At the DFT-PBEsol level, Ca$_{2}$NiP (Amm2, #38) shows a lowest optical phonon at the zone centre (negative if imaginary) of 107.5 cm⁻¹, an electron-phonon coupling constant λ of 0.499 and an electrons' mean free path at 300 K of 3.511 nm. According to DFT-r2SCAN, Cs$_{3}$RbAs$_{4}$H$_{4}$ (P1, #1) has a volume of 28.9 Å³/atom.